Simulation summary

Q: What does r2SCAN+rVV10 give for a wurtzite Al0.67Sc0.33N(0001) film sandwiched between Ti-terminated TiN(111) electrodes under short-circuit conditions (8 cation planes thick, ordered alloy with zigzag chains of the rarer cation, rock-salt TiN strained to fit the film, abrupt single-domain model, with 1/3 N removed and 1/3 O added for each outermost cation at its top interface, polarized away from the top interface) (remark: not checked against measurements)?
A: The mean out-of-plane polar cation-anion offset in the bulk is 0.50 Å.